HSE06 hybrid DFT gives triclinic AlScGa$_4$In$_2$O$_{12}$ (space group P1) (remark: doubtful: it includes the strain energy of another functional's geometry) a formation energy referenced to the Cm phases of InGa$_2$AlO$_6$ and InGa$_2$ScO$_6$ of 1.790 meV/atom.